First-principles data

When the manganese iron aluminum carbide Mn₂Fe₄Al₂C (space group P4/mmm, no. 123) is calculated with r²SCAN, the manganese site moment is 2.78 μB, the aluminum site moment is -0.15 μB and the carbon site moment is -0.23 μB.
We ran r²SCAN+rVV10 on TlMgPuBr6 (space group P-31c) and found that its plutonium site moment is 4.80 μB.
We ran r²SCAN on the potassium europium oxide KEuO₂ (space group P6₃/mmc, no. 194) and found that its europium site moment is 6.00 μB and its oxygen site moment is -0.10 μB.
We ran r²SCAN on CuNi4S8 (space group F-43m) and found that its nickel site moment is 0.14 μB.
When Cu2AuBr8 (space group C2/m) is calculated with r²SCAN+U+rVV10, the copper site moment is 0.27 μB.
We ran r²SCAN+U on the cesium indium plutonium chloride Cs₂InPuCl₆ (space group P2₁/c, no. 14) and found that its plutonium site moment is 4.72 μB.
When the Ba-Sr-Mg compound Ba₂SrMg (space group P4/mmm, no. 123) is calculated with r²SCAN, the magnesium site moment is 0.11 μB.
We ran r²SCAN on the bismuth cadmium zirconium oxide BiCd₂ZrO₆ (space group R3, no. 146) and found that its bismuth site moment is 0.10 μB.
We ran r²SCAN on the rubidium protactinium uranium nitride Rb₃Pa₂UN₆ (space group C2/m, no. 12) and found that its uranium site moment is 0.93 μB.
We ran r²SCAN+U on AcAlPuO6 (space group P312) and found that its plutonium site moment is 2.15 μB and its oxygen site moment is -0.09 μB.
We ran r²SCAN on Pd₇MnSb₂As₂ (space group I4/mmm, no. 139) and found that its manganese site moment is 4.17 μB and its arsenic site moment is -0.03 μB.
When the Fe-Ni-Pt compound FeNi₂Pt₉ (space group P4/mmm, no. 123) is calculated with r²SCAN, the iron site moment is 3.54 μB and the nickel site moment is 0.99 μB.
When the Mn-Co-Zn compound Mn₂Co₄Zn₃ (space group P3̄m1, no. 164) is calculated with r²SCAN, the manganese site moment is 3.20 μB.
We ran r²SCAN on the W-Mo-Cr compound W₃Mo₂Cr (space group Cmmm, no. 65) and found that its chromium site moment is 0.28 μB.
We ran r²SCAN on Mg5NiPd6 (space group Immm) and found that its nickel site moment is 0.71 μB.
We ran r²SCAN on Y₅Si₂Bi (space group I4/mcm, no. 140) and found that its silicon site moment is -0.04 μB and its bismuth site moment is -0.05 μB.